NiRu2PtAl4 in R-3m was studied in r²SCAN, where its CIELAB lightness L* equals 74, its CIELAB red-green coordinate a* equals -2, its CIELAB b* equals 5 and its chroma in the CIE L*a*b* colour space equals 5.
Within r2SCAN+rVV10, K2AgTaTe4 in Fddd is found to have an EFG Vzz (Ta) of -4.92 ×10²¹ V/m², an EFG asymmetry parameter η at the Ta site of 0.02, a modulus of the tantalum nuclear quadrupole coupling e²Qq/h of 377 MHz, a position of the highest-frequency peak in the tantalum NQR spectrum of 80.8 MHz, an EFG Vzz (Te) of 14.7 ×10²¹ V/m² and an EFG asymmetry parameter η at the Te site of 0.30.